Computed values

Calculations on an intermediate of the gas-phase reaction SiCl3(CH2CH2CH3) + Si(NH2)4 → SiCl2(NH2)(CH2CH2CH3) + SiCl(NH2)3 (singlet, whose only reacting bonds are the old Si-N and the new Si-N, off the path; second reactant: a molecular model of an amino group; surface modeled: silicon nitride) with ωB97X-D3(BJ) yield a distance between the Si and Cl atoms that become bonded in the reaction of 3.38 angstrom and a Mayer bond order (MBO) of the Si–Cl bond created during the reaction of 0.10.

Calculations on the complexed product pair [W(NH2)Cl4···SiCl(NH2)3] from the reaction of WCl5 with Si(NH2)4 in the gas phase (doublet; second reactant: a molecular model of an amino group; surface modeled: silicon nitride) with ωB97X-D3(BJ) yield a distance between the Si and Cl atoms that become bonded in the reaction of 2.05 angstrom and a Mayer bond order (MBO) of the Si–Cl bond created during the reaction of 1.16.

With ωB97X-D3(BJ), we obtain for the gas-phase reaction SiCl(CH3)3 + cyclo[OSiH2OSiH2] → Si(CH3)3(OSiH2OSiH2Cl) (second reactant: a molecular model of a siloxane ring of two Si; surface modeled: silica) a Si–Cl bond distance (reacting bond, first reactant) of 2.08 angstrom, a Mayer bond order (MBO) of the reactive Si–Cl bond in the first reactant of 1.09, a Hirshfeld atomic charge on silicon in reactant 1 of 0.39 e, an internuclear distance of the reacting Si–O bond in the second reactant of 1.68 angstrom, a Mayer bond order in reactant 2 of the Si–O bond involved in the reaction of 1.06 and a second reactant's Hirshfeld charge on the reaction-site silicon atom of 0.5 e.

Calculations on gaseous SiCl2(PH3)⁺ (doublet, cation of: dichloro(phosphine)silicon) with ωB97X-D3(BJ) yield a central atom–ligand distance d(Si–Cl) of 2.005 angstrom, a distance between Si and P of 2.313 angstrom, a θ(Cl–Si–Cl) of 115 deg and a chlorine–silicon–phosphorus angle of 103 deg.

With ωB97X-D3(BJ), we obtain for the gas-phase protolysis SiH4 + HCl → SiH3Cl + H2 a length of the newly formed Si–Cl bond in the first product of 2.05 angstrom, a first-product Mayer bond order for the newly created Si–Cl bond of 1.13, a partial atomic charge (Hirshfeld) on Si in product 1 of 0.34 e, a bond length d_H-H (new bond in product 2) of 0.76 angstrom and a H–H Mayer bond order (newly formed bond, second product) of 1.00.

With ωB97X-D3(BJ), we obtain for the transition-state structure for vapor-phase formation of W(OSiH2OSiH2OSiH2Cl)Cl4 from WCl5 and cyclo-(OSiH2OSiH2OSiH2) (doublet path; second reactant: a molecular model of a siloxane ring of three Si; surface modeled: silica) a r_Si–Cl (forming bond) of 2.30 angstrom and a forming-bond Si-Cl Mayer BO of 0.70.

Calculations on the transition-state structure for vapor-phase formation of SiCl2(CH2CH2CH3)(CH2SiH2CH2SiH2Cl) from SiCl3(CH2CH2CH3) and cyclo-(CH2SiH2CH2SiH2) (singlet path; second reactant: a molecular model of a carbosilane ring of two Si; surface modeled: a low-k organosilicate) with ωB97X-D3(BJ) yield a r_Si–Cl (forming bond) of 2.84 angstrom and a forming-bond Si-Cl Mayer BO of 0.20.

Calculations on the gas-phase ligand exchange SiF4 + AlCl3 → SiClF3 + AlCl2F with ωB97X-D3(BJ) yield a length of the newly formed Si–Cl bond in the first product of 2.00 angstrom, a first-product Mayer bond order for the newly created Si–Cl bond of 1.28, a partial atomic charge (Hirshfeld) on Si in product 1 of 0.59 e, an Al-F distance (new bond, second product) of 1.64 angstrom, a Mayer bond order of the new Al-F bond in the second product of 1.15 and a q_Hirshfeld(Al) in product 2 of 0.64 e.